Formula	Symmetry	System	Theory	Calculated bandgap energy [eV]	observed
ZnSe	R3m	(11-20) surface, 4.0 Å film	DFT-PBEsol	2.66	bulk ZnSe (F-43m): band gap 2.69 eV
Zr4NS	-	(110) thin film, ~8 Å slab cut parallel to {100} of the tetragonal parent structure, with Te occupying the outermost S sites	HISS+SOC	0.00	-